DFT results

B at an interstitial site in cubic Al3Sc (scandium trialuminide) (space group Pm-3m) (under 1 bar each of B2H6 and H2, if no compound forms) was studied in r2SCAN (remark: not checked against measurements), where its log10 of the solubility in B atoms per host atom (100 °C) equals -15.2 and its log10 of the solubility in B atoms per host atom (400 °C) equals -6.2.

Within r²SCAN+rVV10 on rescaled r²SCAN geometries, B at an interstitial site in cubic Rh (rhodium metal) (space group Fm-3m) (under 1 bar each of B2H6 and H2, if no compound forms) (remark: the same calculation in r2SCAN missed its lab check on heats of solution; beyond the dilute limit, so only a formal value) is found to have a log10 of the solubility in B atoms per host atom (100 °C) of 9.3, a log10 of the solubility in B atoms per host atom (400 °C) of 7.4 and a log10 of the solubility in B atoms per host atom (800 °C) of 6.7.